{"formula": "hydroxylated (0001) surface of wurtzite ZnO with 5.6 bridging OH groups per nm²", "case": "surface Zn atom (bonded to 4 O; 1.3 Å below the adsorbate-free surface's top heavy atom; one of 2 alike) beside the adsorbed product of the step O-H* + ZnMe2 → O-ZnMe* + CH4, coverage 0.92 × 10¹⁴ cm⁻²", "xc": "HSE06 ΔSCF on r2SCAN+rVV10 geometries", "remark": "its lab check passed, but had no case like this; the slab has an unscreened polarization field; the slab's own field lowers the top's lines by roughly 0.2 eV against the substrate's; its calibration, in a metal, may not carry over; the product may have lower forms", "Zn 2p3/2 core-level binding energy (CLBE, from the surface's pre-adsorption vacuum level, aligned to one measured peak) [eV]": 1024.51}